Calculated properties

low-density a-InGaZnO$_4$ model with ρ = 5.53 g·cm⁻³, O atom (bonded to 1 In, 1 Ga and 2 Zn; 3.33 Å from the defect) at interstitial H (charge -1; as H on metal; nearest metals Zn at 1.6 Å, Zn at 1.7 Å, In at 3.2 Å, In at 3.4 Å and Zn at 3.4 Å) by r2SCAN (remark: such values missed their lab check; a learned potential made the glass; usually not the lowest form at this charge) -> ¹⁷O quadrupolar coupling constant C_Q 1.35 MHz, asymmetry parameter of the nuclear quadrupole interaction 0.27